Calculated properties

Experiment gives CsH (Fm-3m) a refractive index of 1.28 (at 589 nm). According to HSE06, cesium hydride (CsH) (Cmcm) has an electronic dielectric constant of 3.20, an optical index n of 1.79, an optical birefringence of 0.015, a normal-incidence reflectivity from ε_∞ of 0.080 and an electronic dipole polarizability of 5.70 Å³ per formula unit.
At the HSE06 level, SnAu2BaSe4 (I222) shows an electronic dielectric constant of 6.93, an optical index n of 2.63, an optical birefringence of 0.381, a normal-incidence reflectivity from ε_∞ of 0.202 and an electronic dipole polarizability of 36.5 Å³ per formula unit.